First-principles data

Compound, Space group, Functional, Result
orthorhombic OsSi2 (osmium silicide), #64, DFT-r2SCAN, "conduction-band density-of-states effective mass 0.61 m0; conduction-band effective DOS at 300 K 1.2e+19 cm^-3; gap to the next-higher conduction band 0.19 eV; mh* 0.54 m0; m*_DOS,h 0.86 m0; effective density of states for holes at T = 300 K 2e+19 cm^-3"
monoclinic C13H11ClO3, #4, r²SCAN+rVV10, "conduction-band density-of-states effective mass 6.8 m0; conduction-band effective DOS at 300 K 4.4e+20 cm^-3; gap to the next-higher conduction band 0.00 eV; mh* 12 m0; m*_DOS,h 8.5 m0; effective density of states for holes at T = 300 K 6.2e+20 cm^-3"
pyrite-type CdS2, #205, DFT-r2SCAN, "conduction-band density-of-states effective mass 2.4 m0; conduction-band effective DOS at 300 K 9.2e+19 cm^-3; gap to the next-higher conduction band 0.64 eV; mh* 0.58 m0; m*_DOS,h 1.5 m0; effective density of states for holes at T = 300 K 4.6e+19 cm^-3"
α-Co2SiO4, -, r²SCAN+U, "conduction-band density-of-states effective mass 13 m0; conduction-band effective DOS at 300 K 1.2e+21 cm^-3; separation between the lowest conduction band and the next one of the same spin 0.19 eV; mh* 15 m0; m*_DOS,h 11 m0; effective density of states for holes at T = 300 K 8.9e+20 cm^-3"